First-principles data

* Al4Si2SeS (I-4): MS-PBEl hole mass (harmonic mean over directions) 0.631 m_e, energy of mixing from Al2SiS and Al2SiSe in the I-42d structure 3.302 meV/atom
* LiNa3S4 (C222): BLYP (remark: doubtful) hole mass (harmonic mean over directions) 1.103 m_e
* AgI2Rb (I-4m2): r2SCAN-L hole mass (harmonic mean over directions) 0.796 m_e
* Hf2S8SnZr (Pm), free-standing 2D crystal, 2 layers: r2SCAN+D3(BJ) hole mass (harmonic mean over directions) 0.378 m_e
* CdZn4Se2Te3 (Cm): vdW-DF2 hole mass (harmonic mean over directions) 0.147 m_e
* LiAlS2 (I-42d): r²SCAN hole mass (harmonic mean over directions) 0.761 m_e
* C2GaO2ScY2 (P2/m): GGA-PBEsol hole mass (harmonic mean over directions) 0.689 m_e, energy of mixing from YScCO and YGaCO in the R-3m structure 38.5 meV/atom
* CdHgTe2 (P21/c): GAM hole mass (harmonic mean over directions) 0.273 m_e
* AcAt3 (P63/m): SCAN+rVV10 hole mass (harmonic mean over directions) 0.560 m_e
* BrCl3MoO (P1): rev-vdW-DF2 (remark: doubtful) hole mass (harmonic mean over directions) 2.414 m_e
* Al2As2BP (P3m1): GGA-PBEsol hole mass (harmonic mean over directions) 0.241 m_e, shear modulus (Hill average) 45.94 GPa, Young's modulus (Hill average) 116.8 GPa, elastic constant C11 138.4 GPa, elastic constant C12 50.77 GPa
* Ag4Ba2Ca2F4STe3 (I4mm): r²SCAN hole mass (harmonic mean over directions) 0.559 m_e, energy of mixing from BaCaAg2Te2F2 and BaCaAg2S2F2 in the P4mm structure 20.97 meV/atom